Simulation summary

We ran r²SCAN+rVV10 on ZrCl2 [P-1] and found that its maximum local magnetic moment is 0.17 μB, its saturation magnetic polarisation J_s is 0.00 T and its ferromagnetic stabilization energy relative to the lowest competing magnetic order is -43 meV per magnetic atom.
We ran r²SCAN on Cs2CaSi4 [P21/m] and found that its magnetization M is 0.00 μ_B/atom.
When intermetallic ZrZnAl2 [P4/mmm] is calculated with r²SCAN, the calculated density is 5.23 g cm⁻³, the energy above the lowest-energy combination of other phases is -17 meV/atom, the cohesive energy is 4.10 eV per atom and the DOS(E_F) is 0.23 per eV per atom.
We ran DD-RSH-CAM with spin-orbit coupling on BaSrPI [R-3m] and found that its computed band gap is 2.66 eV.
We ran PBE on lithium vanadium iron silicide (LiVFeSi) [F-43m] and found that its calculated density is 5.30 g cm⁻³, its energy above the lowest-energy combination of other phases is -9 meV/atom and its cohesive energy is 4.54 eV per atom.
We ran r²SCAN+rVV10 on potassium indium bromide (K3InBr4) [R3m] and found that its magnetization M is 0.00 μ_B/atom.
When sodium bismuth selenide (NaBiSe2) [R-3m] is calculated with G0W0@r²SCAN (with r²SCAN's spin-orbit coupling added), the computed E_g^dir (G0W0+SOC) is 1.40 eV and the lowest direct bandgap relative to the fundamental bandgap (one-shot GW with spin-orbit interaction) is 0.11 eV.
We ran r²SCAN on Zr4MoSiB2 [I4/mcm] and found that its magnetization M is 0.00 μ_B/atom.